With PET-OMAD-S (machine-learned potential), we obtain for a (110)-oriented InRh$_{2}$Nb$_{2}$Sb surface [I$\bar{4}$2d] (6.5-Å-thick slab) a γ$_{surf}$ of 1.9 J/m^2. Calculations on the point defect $\mathrm{Sc_{Ta}}$ in VTaHfSi$_{6}$ [P2] (1 of 4 replaced) with r2SCAN+SOC yield a mean density of states in a window of roughly ±0.4 eV centred on E$_{F}$ of 0.296 states/eV per atom. Calculations on a (010)-oriented Nb$_{2}$Ti$_{2}$CN$_{3}$ surface [C2/m] (4.6-Å-thick slab) with HSEsol yield a mean density of states in a window of roughly ±0.2 eV centred on E$_{F}$ of 0.363 states/eV per atom. Calculations on the (100) surface of TlSe-type InGaTe2 [I4/mcm] (12.4 Å film) with r2SCAN meta-GGA yield an electron affinity of 4.8 eV. Calculations on a (010)-oriented double perovskite MnCoY$_{2}$O$_{6}$ surface (11.1-Å-thick slab) with HSE12s yield a maximum local spin moment of 2.951 Bohr magnetons. With WC, we obtain for a (110)-oriented InZnZr$_{2}$ surface [Pmmm] (9.9-Å-thick slab) a work function φ of 3.9 eV. Calculations on Pd4Au7 [P-1] with DFT-LDA yield a mean density of states in a window of roughly ±0.4 eV centred on E$_{F}$ of 0.510 states/eV per atom. With DFT-LDA, we obtain for a (101)-oriented ZnPd$_{4}$Sc$_{5}$ surface [P4/mmm] (9.6-Å-thick slab) a calculated energy band gap of 0.0 eV. With DFT (PBEsol), we obtain for a (100)-oriented NiCoZr$_{4}$ surface [I422] (6.3-Å-thick slab) a γ$_{surf}$ of 2.1 J/m^2. Calculations on a (100)-oriented AuCo$_{2}$Zr$_{2}$ surface [P4/mbm] (3.4-Å-thick slab) with DFT-LDA yield a mean density of states in a window of roughly ±0.2 eV centred on E$_{F}$ of 1.161 states/eV per atom, an electron spin polarization in an energy window around E$_{F}$ of -23.72 % and a maximum local spin moment of 0.609 Bohr magnetons. Calculations on a (100)-oriented Cu$_{2}$RuTa surface [I4/mmm] (3.6-Å-thick slab) with DFT (PBEsol) yield a γ$_{surf}$ of 2.4 J/m^2. Calculations on ordered In$_{0.6}$Ga$_{0.4}$N [Imm2] with HSE06 hybrid DFT yield a calculated largest gap near E$_{F}$ of 1.171 eV and a calculated ε(lowest unoccupied) − ε(highest occupied) of 1.171 eV. Calculations on the point defect $\mathrm{Ga_{As}}$[0] (site 6 of 6) in Al$_{6}$GaAs$_{6}$Sb [R3m] (42-atom host supercell) with r2SCAN meta-GGA yield a mean outward NN displacement Δr around the defect of 0.011 Å and a maximum atomic displacement in the host lattice of 0.072 Å. Calculations on Mo$_{2}$VNb$_{3}$Si$_{4}$ [Amm2] with r2SCAN meta-GGA yield a mean atomic volume of 15 Å³ per atom. Calculations on a (010)-oriented LuSeO$_{3}$Cl surface [Pnma] (10.2-Å-thick slab) with HSE06 hybrid DFT yield a γ$_{surf}$ of 0.4 J/m^2. With DFT-LDA, we obtain for a (100)-oriented Al$_{2}$Cu$_{2}$Ca surface [I4/mmm] (6.2-Å-thick slab) (remark: doubtful: it includes the strain energy of another functional's geometry) a γ$_{surf}$ of 1.4 J/m^2. Calculations on a (100)-oriented Pt$_{5}$Co surface [Cmmm] (7.7-Å-thick slab) with DFT (PBEsol) yield a net spin moment of 0.5 Bohr magnetons per atom. Calculations on D03 WTa$_{3}$ with r2SCAN+SOC yield a mean density of states in a window of roughly ±0.2 eV centred on E$_{F}$ of 1.042 states/eV per atom and an average v$_{F}$ of 6.035 10⁵ m/s. Calculations on the point defect $\mathrm{Se_{i}}$[0] in Ba$_{2}$Se$_{3}$ [Cmc2$_{1}$] (30-atom host supercell) with PBEsol+D3(BJ) yield a calculated largest gap near E$_{F}$ of 1.285 eV and a calculated ε(lowest unoccupied) − ε(highest occupied) of 1.285 eV. Calculations on a two-dimensional crystal of Sn$_{3}$O$_{4}$ [P2$_{1}$/c] (2L) with r2SCAN+rVV10 yield a hole effective mass (harmonic mean over directions) of 0.762 m₀. With WC, we obtain for Ga$_{2}$AlFe$_{9}$ [P$\bar{3}$m1] a net spin moment of 1.7 Bohr magnetons per atom. With r2SCAN meta-GGA, we obtain for the point defect $\mathrm{V_{C}}$[0] in TaTi$_{2}$C$_{2}$N [P$\bar{3}$m1] (24-atom cell, chemical potentials of the pure elements) a defect formation enthalpy ΔH$_{f}$ of 1.2 eV. With BEEF-vdW, we obtain for the point defect $\mathrm{Bi_{Se}}$ (next to 3 Ta) in MoTaS$_{3}$Se [P3m1] (1 of 6 replaced) a mean density of states in a window of roughly ±0.4 eV centred on E$_{F}$ of 0.348 states/eV per atom. With v2-sregTM, we obtain for the (001) surface of Pt2GeSn [Pmmn] (13.7 Å film) (remark: doubtful) a work function φ of 4.5 eV. Calculations on a (11$\bar{2}$0)-oriented Ag$_{3}$Pt surface [R$\bar{3}$m] (5.6-Å-thick slab) with r2SCAN meta-GGA yield a work function φ of 4.2 eV. With HSE06 hybrid DFT, we obtain for the (001) surface of BaCrO4 [Cmcm] (15.9 Å film) a mean distance to the closest neighbouring atom of 1.803 Å, a film thickness measured between the outermost atomic centers of 14.54 Å and a min. internuclear distance of 1.609 Å. With PBEsol+DMFT, we obtain for the point defect $\mathrm{Sn_{As}}$ in RhFeSrAs$_{2}$ [I$\bar{4}$m2] (x_Sn = 25%) a largest persistent d-electron local moment in the paramagnet of 0.642 Bohr magnetons and a max. instantaneous d moment of 1.915 Bohr magnetons. Calculations on the point defect $\mathrm{Al_{Ga}}$[0] (4-fold site) in Al$_{4}$Ga$_{3}$AuBa$_{2}$ [P$\bar{4}$m2] (30-atom cell, chemical potentials of the pure elements) with HSE06 hybrid DFT (remark: doubtful: it includes the strain energy of another functional's geometry) yield a defect formation enthalpy ΔH$_{f}$ of 0.2 eV. Calculations on GaBiO$_{3}$ [P2$_{1}$/c] with r2SCANh yield a calculated largest gap near E$_{F}$ of 4.255 eV and a calculated ε(lowest unoccupied) − ε(highest occupied) of 4.255 eV. With rev-vdW-DF2, we obtain for ordered Hf$_{0.5}$Zr$_{0.5}$TiSnS$_{6}$ [P1] a calculated density of 4.172 g/cc, a mean distance to the closest neighbouring atom of 2.476 Å, a unit-cell edge length a of 6.817 Å, a b lattice parameter of 7.161 Å, a c of 9.363 Å and a mean separation ⟨d⟩ between hafnium and its 6 closest neighbors of 2.546 Å. With r2SCAN meta-GGA, we obtain for Ni$_{4}$CoRuTa$_{2}$ [Cmmm] an incompressibility of 256 GPa. With HSE06 hybrid DFT, we obtain for a (010)-oriented CsAsH$_{2}$ surface [Cm] (5.9-Å-thick slab) a film thickness measured between the outermost atomic centers of 4.713 Å and a min. internuclear distance of 1.520 Å.